Calculated properties

| Crystal | Space group | Functional | me* [m_e] |
|---|---|---|---|
| C₉H₁₁ClFNPd | #2 | r2SCAN+rVV10 | 14.00 |
| C16H16BrNO | P21 | r2SCAN+rVV10 | 2.60 |
| ZrVO4 | Cmmm | r2SCAN+U | 1.20 |
| CaLu2O4 | Pnma | r2SCAN meta-GGA | 0.81 |
| ZnFeP₂O₇ | #2 | r2SCAN+U | 0.61 |
| Sb₄O₅Cl₂ | #14 | r2SCAN+rVV10 | 1.30 |
| indium(II) chloride | #52 | r2SCAN+rVV10 | 1.10 |
| NaBiHgF₆ | #143 | r2SCAN meta-GGA | 2.60 |
| CsCaI₂Br | #123 | r2SCAN+rVV10 | 0.59 |
| Ni₃GeS₄ | #5 | r2SCAN meta-GGA | 2.50 |
| RbBrCl | #139 | r2SCAN+rVV10 | 1.50 |
| C₂H₆O₆S₂Zn | #9 | r2SCAN+rVV10 | 1.30 |